The (1-10) facet of Gd2Mo4O15 (space group No. 2) (outermost layer O, subsurface Gd and O, from the bulk band edges) was studied in HSE06, where its EA equals 3.9 eV. C vacancy in rhombohedral Al4C3 (space group R-3m) (site 6c at 0 0 0.22) was studied in r²SCAN with HSE06 band edges (remark: further charges may be stable), where its number of unpaired electrons in the +2 charge state equals 0.00, its number of unpaired electrons in the +1 charge state equals 1 and its number of unpaired electrons in the 0 charge state equals 0.00. Within DD-RSH-CAM, the F_O defect in calcium metaphosphate (CaP2O6) (space group No. 9) (4a site at (0.16, 0.22, 0.65)) is found to have a (+1/−1) thermodynamic transition level above the valence band edge of 6.58 eV and a (+1/−1) thermodynamic transition level below the conduction band edge of 3.92 eV. The (10-1) surface of Ag2NiRhF8 (space group P2/m) (ending in 2 F over 2 F and Ag2NiRh) was studied in r²SCAN, where its outward displacement of the outermost F atoms relative to the slab centre equals -0.01 angstrom. Interstitial oxygen (O_i) diffusion in zincblende aluminum arsenide (charge state 0) was studied in CCSD(T) embedded in RPA+ (remark: The program warned of excitonic_instability at the lowest form or on the highest hop, so an electronic state may not be the lowest; The region's orbitals weren't clearly set apart from the rest in both structures, so the two regions may not be alike), where its migration barrier in all three dimensions equals 1.48 eV. The (0001) surface of Fe5Co (space group P-3m1) (ending in Fe over Co) was studied in r²SCAN, where its work function Φ equals 4.1 eV. The (110) surface of UCr2Al20 (space group Fd-3m) (ending in 2 Al over 5 Al) was studied in r²SCAN, where its work function Φ equals 4.4 eV. Within HSE06, the (100) facet of beta-calcium chromite (outermost layer Ca, subsurface O, from the bulk band edges) is found to have an EA of 0.0 eV. The (101) facet of Nd4Ni3O8 (space group No. 139) (outermost layer a half layer of O, subsurface Nd, O, Nd, O and NiO, from the bulk band edges) was studied in r²SCAN+U (remark: 4f levels left out), where its valence band maximum below the vacuum level equals 3.6 eV. Within r²SCAN with HSE06 band edges, the Vac_Sr defect in strontium metavanadate (SrV2O6) (space group No. 12) (growth conditions most conducive to defect formation) (remark: The perfect crystal gains by a distortion that a defect or a carrier set off in another calculation, so it is probably unstable at 0 K, and these numbers are for the undistorted form) is found to have a defect formation energy at mid-gap of 1.42 eV. O vacancy in Sr2ZnWO6 (space group P21/c) (site 4e at 0.31 0.24 0.03) was studied in DD-RSH-CAM (remark: The perfect crystal gains by a distortion that a defect or a carrier set off in another calculation, so it is probably unstable at 0 K, and these numbers are for the undistorted form), where its (+2/+1) thermodynamic transition level above the valence band edge equals 4.44 eV and its (+2/+1) thermodynamic transition level below the conduction band edge equals 1.40 eV. The (13-3) facet of Cu2SiSe3 (space group No. 9) (outermost layer Cu2SiSe3, subsurface Cu2SiSe3, from the bulk band edges) was studied in HSE06, where its valence band maximum below the vacuum level equals 5.8 eV. The (101) surface of MgNbPd6 (space group P4/mmm) (ending in 2 Pd over NbPd and, on the other side, ending in MgPd over 2 Pd) was studied in r²SCAN, where its mean specific surface energy equals 1.96 J m⁻² and its half the trace of the mean surface stress tensor (tensile positive) equals 1.6 N/m. Within r²SCAN+rVV10, C5H2N2O6U (space group C2/c) is found to have a formation energy from the elements of -1.2 eV per atom. The F_Te defect in CdBeTe2 (space group No. 122) was studied in r²SCAN+rVV10 with HSE06 band edges, where its zero-phonon line (ZPL) for electron capture at q = +1 equals 1.41 eV, its reorganisation energy λ for electron capture by a centre of charge +1 equals 0.94 eV, its average phonon energy for electron capture in charge state +1 equals 13 meV, its lower bound on the electron–phonon coupling strength (Huang–Rhys S) for electron capture at defect charge +1 equals 74.0 and its classical nonradiative multiphonon (NMP) barrier for electron capture in charge state +1 equals 0.06 eV. A configurationally random alloy of Mg0.5Zn1.5PN3 (space group No. 36) was studied in r²SCAN, where its ⟨dNN(Zn–N)⟩ equals 2.04 angstrom and its ⟨dNN(Mg–N)⟩ equals 2.07 angstrom.